Computed values

- Li2Ga2SeTe3 (C2): PET-OMat-S (machine-learned potential) bulk modulus 29 GPa
- Sr2Sc2O5 (P4/mmm): r²SCAN frequency of the lowest Γ-point optical mode (negative values denote imaginary frequencies) -30.13 cm-1, average high-frequency dielectric constant 3.926, long-wavelength refractive index n_∞ averaged over polarisation directions 1.982, birefringence n_∥ − n_⊥ relative to the optic axis -0.046
- PbMgS2 (R-3m): LDA heat of formation -1.1 eV atom⁻¹
- Pt2NiAl3 (R3m), +1% biaxial strain in the (11-20) plane: GGA-PBEsol volume 16 Å3/atom